First-principles data

PBE+D3(BJ) gives a 2D slab of hafnium zirconium niobium sulfide HfZrNbS6 (No. 8) (1 layer) a work function of 5.43 eV. DFT-LDA predicts that a 2D slab of boron nitride (BN) (No. 187) (3 layers) has a cleavage energy of 0.19 J/m2. r²SCAN predicts that Bi on the Sn site (Bi(Sn)) in cadmium tin diphosphide (CdSnP2) (No. 160) (1 in 7) (remark: doubtful: it includes the strain energy of another functional's geometry) has a substitution energy of 0.97 eV. r²SCAN predicts that Ga on the Si site (Ga(Si)) in Ge1 O4 Si1 (No. 65) (1 in 8) has a lattice constant a of 6.093 Å, a lattice constant b of 6.124 Å, a lattice constant c of 2.790 Å, a mean distance from the doped site to its 6 nearest neighbours of 1.930 Å and a change in volume per atom of 1.716 %. PBE+D3(BJ) gives the tin beryllium sulfide SnBeS2 (No. 8) a volume of 19.7 Å³/atom. GGA-PBEsol gives titanium(IV) oxide (TiO2) (No. 152) a calculated widest gap near the Fermi level of 3.390 eV and a calculated gap between filled and empty levels of 3.390 eV. In experiments on TiO2 (anatase, I41/amd), the band gap is 3.2 eV (bulk value). GGA-PBE gives a neutral O interstitial defect (O(i)) in Ag-Cu-Sn compound Ag5CuSn2 (No. 25) (32-atom cell, from the pure elements) (remark: doubtful: it includes the strain energy of another functional's geometry) a defect formation energy of 0.28 eV. MEAM (force field) gives the (010) surface plane of Pt-Cu compound PtCu2 (No. 71) (9.2 Å film) a surface energy of 1.68 J/m2.